{"formula": "ZrWSiN", "sg": "R3m", "xc": "CHGNet 0.3.0 (machine-learned potential)", "volume [Å³/atom]": 14.1}